{"formula": "monolayer of MoS2, then modified (S replaced by O: 0.7 per nm²)", "case": "recoil ejection of MoO from the surface, kick along the outward normal to the group MoO as a whole with ligands that it shared with its neighbours, which has 5 Mo-S and 2 O-Mo bonds to the surface and whose Mo lies 1.63 Å below the highest atom, 1.40 nm² cell at 0 K, one trajectory after a recoil of 19.47 eV", "xc": "r2SCAN molecular dynamics", "force pulling the MoO back (at 98.91 fs) [eV/Å]": 1.53, "force pulling the MoO back (at 118.22 fs) [eV/Å]": 2.59, "force pulling the MoO back (at 140.23 fs) [eV/Å]": 1.90, "force pulling the MoO back (at 166.65 fs) [eV/Å]": 1.54, "force pulling the MoO back (at 199.31 fs) [eV/Å]": 0.68, "force pulling the MoO back (at 238.52 fs) [eV/Å]": 0.52}